Simulation summary

tetragonal Nb2BaNa2O7 (space group I4/mmm)
functional: TASK
hole mass (harmonic mean over directions): 1.992 m_e

tetragonal Pd2Ta5 (space group I4/mmm)
functional: PBEsol+DMFT
calculated band gap: 0.00 eV